Simulation summary

[PBE] rhombohedral germanium telluride (remark: without LO-TO splitting): highest Γ-point phonon frequency = 138 cm⁻¹ [measured: highest zone-centre phonon = 122 cm⁻¹ (rhombohedral, A1 mode, Raman)]
[RPBE] lutetium scandate in I4/mcm, No. 140: calculated VBM–CBM gap = 2.83 eV
[PBE+D3(BJ)] Hf4S2Se3Te3 in P3m1, No. 156, uniaxial strain ∥ [1-100]: +2%: mean atomic volume = 25.5 Å^3/atom
[PBEsol] LiBaP in P-62m, No. 189, +1.6% equibiaxial strain in (0001): mean atomic volume = 25.3 Å^3/atom
[PBEsol] palladium ditelluride, ultrathin sheet (remark: doubtful): effective mass of electrons = 1.27 m₀
[PBEsol] silver lanthanum tungstate in C2/m, No. 12: effective mass of electrons = 1.41 m₀
[PBE] AuInSeTe in P3m1, No. 156, pressure: 6 GPa: relative volume change = -10.74 %
[PBEsol] LaYV2O8 in I-4m2, No. 119: mean atomic volume = 14.0 Å^3/atom